r2SCAN meta-GGA run on TaGe in Pnma, (110) surface (remark: on (110), next to Ta) finished: energy barrier for dissociating gaseous CH₄ on the surface (r²SCAN) = 0.965 eV, E_TS(CH₄ dissociation, r²SCAN) = 0.97 eV
r2SCAN meta-GGA run on GdIn (110) in P4/mmm (remark: on (110), next to Gd) finished: energy barrier for dissociating gaseous CH₄ on the surface (r²SCAN) = 1.16 eV, E_TS(CH₄ dissociation, r²SCAN) = 1.16 eV
r2SCAN meta-GGA run on Y₃Zn₃Al₂ (001) in Cmcm (remark: on the YZn side of (001), next to Y) finished: energy barrier for dissociating gaseous CH₄ on the surface (r²SCAN) = 0.63 eV, CH₄ dissociation barrier relative to the adsorbed molecule at the r2SCAN level = 0.86 eV, E_TS(CH₄ dissociation, r²SCAN) = 0.63 eV, E_FS(CH₄ dissociation, adjacent fragments, r²SCAN) = -0.96 eV
r2SCAN meta-GGA run on Sc2MgSi2 in P4/mbm, (001) surface (remark: on the Sc side of (001), next to Sc) finished: energy barrier for dissociating gaseous CH₄ on the surface (r²SCAN) = 0.433 eV, CH₄ dissociation barrier relative to the adsorbed molecule at the r2SCAN level = 0.52 eV, E_TS(CH₄ dissociation, r²SCAN) = 0.43 eV, E_FS(CH₄ dissociation, adjacent fragments, r²SCAN) = -1.59 eV
r2SCAN meta-GGA run on Y₂Te₅ (010) in Cmcm (remark: on (010), next to Te) finished: energy barrier for dissociating gaseous CH₄ on the surface (r²SCAN) = 3.321 eV, E_FS(CH₄ dissociation, adjacent fragments, r²SCAN) = 1.67 eV, E_TS(CH₄ dissociation, r²SCAN) = 3.32 eV
r2SCAN meta-GGA run on cubic HfV₂O₇ (100) in Pa-3 (remark: on (100), C next to Hf, H to O) finished: energy barrier for dissociating gaseous CH₄ on the surface (r²SCAN) = 1.3 eV, E_TS(CH₄ dissociation, r²SCAN) = 1.30 eV
r2SCAN meta-GGA run on In₂GeS (102) in I-42d (remark: on (102), C next to In, H to Ge) finished: energy barrier for dissociating gaseous CH₄ on the surface (r²SCAN) = 1.802 eV, CH₄ dissociation barrier relative to the adsorbed molecule at the r2SCAN level = 1.92 eV, E_TS(CH₄ dissociation, r²SCAN) = 1.80 eV, E_FS(CH₄ dissociation, adjacent fragments, r²SCAN) = 0.49 eV
r2SCAN meta-GGA run on TaPd (110) in P4/nmm (remark: on (110), next to Ta) finished: energy barrier for dissociating gaseous CH₄ on the surface (r²SCAN) = 0.363 eV, CH₄ dissociation barrier relative to the adsorbed molecule at the r2SCAN level = 0.49 eV, E_TS(CH₄ dissociation, r²SCAN) = 0.36 eV, E_FS(CH₄ dissociation, adjacent fragments, r²SCAN) = -1.24 eV
r2SCAN meta-GGA run on TcCo₂Ga₄ (0001) in R-3m (remark: on (0001), next to Co) finished: energy barrier for dissociating gaseous CH₄ on the surface (r²SCAN) = 1.061 eV, E_TS(CH₄ dissociation, r²SCAN) = 1.06 eV